Computed values

Calculations on MnFe2SiGe (space group Pmma) with DFT (r2SCAN) yield a magnetic moment of 1.4 Bohr magnetons per atom. With DFT (PBEsol), we obtain for CoCrH6 (space group R-3) a magnetic moment of 0.4 Bohr magnetons per atom. Calculations on Na2ReF6 (space group P-3m1, #164) with DFT (PBEsol) yield a magnetic moment of 0.3 Bohr magnetons per atom. Calculations on YFe2Ge2 (space group I4/mmm, #139) with r2SCAN+rVV10 yield a magnetic moment of 1.0 Bohr magnetons per atom. With DFT-LDA, we obtain for BaYFeNiO5 (space group P4mm, #99) (remark: doubtful) a magnetic moment of 0.4 Bohr magnetons per atom. Calculations on VF3 (space group Pm-3m) (spins up-up-down-down) with hybrid DFT (HSE06) yield a magnetic moment of 0.0 Bohr magnetons per atom. Calculations on CdMn2SSe2 (space group Imm2, #44) (on the lattice of CdZn2SSe2) with DFT (PBEsol) yield a magnetic moment of 1.6 Bohr magnetons per atom. With r2SCAN+rVV10, we obtain for MnSe5F (space group P1) a magnetic moment of 0.7 Bohr magnetons per atom. Calculations on BaVO3 (space group P21/m, #11) (on the lattice of SrVO3) with hybrid DFT (HSE06) yield a magnetic moment of 0.2 Bohr magnetons per atom. Calculations on InRhCo2C (space group P4/mmm, #123) (on the lattice of MgRhCo2C) with rSCAN yield a magnetic moment of 0.5 Bohr magnetons per atom. Calculations on CrZn (space group P4/nmm, #129) (spins up-down-up-down) with HSEsol yield a magnetic moment of 0.0 Bohr magnetons per atom. With DFT (r2SCAN), we obtain for FeNi8Au2 (space group C2/m, #12) (on the lattice of FeNi8Cu2) a magnetic moment of 0.7 Bohr magnetons per atom.